{"compound": "ordered Sr0.5Ca0.5AuGa", "space_group": "P-3m1, No. 164", "system": "(11-20)-oriented surface, film thickness 4.6 Å", "method": "r2SCAN meta-GGA", "remark": "doubtful", "DOS within ~0.2 eV of EF [states/eV per atom]": 0.631}